DFT results

Formula  Space group  System  Method  Result
bcc Fe  Im-3m  (110) surface, 9.9 Å film  DFT (PBEsol)  net moment 2.3 μB per atom
Pb₆S₃SeTe₂  No. 10  (110) face, 7.6 Å film  PBE0@PBE  electron affinity 3.8 eV